Computed values

* beta-Si3N4 in P63/m, Ti on Si's site, charge -2, spin 1, about Cs symmetry, nucleus: N with 3 Si at 1.72 to 1.76 Å, 3.25 Å from the atom with the most spin: hybrid DFT (HSE06) isotropic ¹⁴N hyperfine coupling a 4.62 MHz, axial ¹⁴N hyperfine coupling b (A∥ = a + 2b) 0.37 MHz, quadrupole coupling eQVzz/h of ¹⁴N -2.30 MHz, field-gradient asymmetry η 0.23, net spin on the atom (in its Voronoi cell) 0.023 electrons, net s spin on the atom (in its PAW sphere) 0.003 electrons
* aluminium nitride, phosphorus dopant on an aluminum site (PAl), charge -3, spin 1/2, about C1 symmetry, nucleus: N with 3 Al at 1.79 to 1.80 Å, 2.65 Å from the atom with the most spin: DD-PBE0 on HSE06 geometries (remark: this charge is never the stable one) isotropic ¹⁴N hyperfine coupling a 33.5 MHz, axial ¹⁴N hyperfine coupling b (A∥ = a + 2b) 6.77 MHz, quadrupole coupling eQVzz/h of ¹⁴N 0.20 MHz, net spin on the atom (in its Voronoi cell) 0.139 electrons
* disilicon dinitride oxide in Cmc2_1, No. 36, nitrogen-hydrogen pair (N_O–H_i), charge -1, spin 1/2, about Cs symmetry, nucleus: N with 3 Si at 1.71 to 1.76 Å, 1.76 Å from the atom with the most spin, mean of 2 alike: DD-PBE0 on HSE06 geometries (remark: this charge is never the stable one) isotropic ¹⁴N hyperfine coupling a 30.5 MHz, axial ¹⁴N hyperfine coupling b (A∥ = a + 2b) 0.93 MHz, quadrupole coupling eQVzz/h of ¹⁴N -2.21 MHz, net spin on the atom (in its Voronoi cell) 0.043 electrons
* wurtzite GaN in P63mc, vacancy of Ga next to a vacancy of N, charge +2, spin 1, about Cs symmetry, nucleus: N with 4 Ga at 1.94 to 1.95 Å, 3.0 Å from the atom with the most spin, mean of 2 alike: hybrid DFT (HSE06) isotropic ¹⁴N hyperfine coupling a 1.96 MHz, axial ¹⁴N hyperfine coupling b (A∥ = a + 2b) 1.04 MHz, quadrupole coupling eQVzz/h of ¹⁴N -0.08 MHz, net spin on the atom (in its Voronoi cell) 0.036 electrons, net s spin on the atom (in its PAW sphere) 0.002 electrons, net p spin on the atom (in its PAW sphere) 0.026 electrons